formula	case	theory	remark	quadrupole coupling C_Q of ¹⁷O [MHz]	field-gradient asymmetry η
melt-quenched amorphous InGaZnO4 (quench rate 3 K/ps)	O atom (bonded to 1 In, 2 Ga and 1 Zn; 2.63 Å from the defect) at interstitial H (charge -1; as a hydroxyl; nearest metals Ga at 2.4 Å, Ga at 2.4 Å, In at 2.6 Å, In at 2.7 Å and In at 2.9 Å)	r²SCAN	such values missed their lab check; a learned potential made the glass; metals trap two of the electrons, and in HSE06 such forms are almost never as stable as charge +1	-1.18	0.61